Computed values

We ran ωB97M-V//r2SCAN+rVV10 on the reaction Mo(CO)6 → Mo(CO)5* + CO on β-Si₃N₄(0001) surface with OH and NH densities of 6.0 and 6.0 nm⁻², respectively (1.50 nm² cell) (remark: not checked against measurements; the slab has a lower form) and found that its reaction energy to the adsorbed products, relative to the separated reactants is 0.26 eV, its energy of the separated products relative to the separated reactants is 0.41 eV and its E_des of the gaseous product is 0.15 eV.
When the etch step ClF3(g) → Cl (on 3 Rh) + 2 F (each on 1 Rh) + F (on 3 Rh) (ClF3 breaking its Cl-F bond) on Rh (111) surface, no adsorbates (0.99 nm² cell) is calculated with RPBE//r2SCAN+rVV10 (remark: not checked against measurements; its electronic state is in doubt; r2SCAN+rVV10's magnetism here may be an artefact), the reaction energy referenced to the separated reactants is -6.12 eV.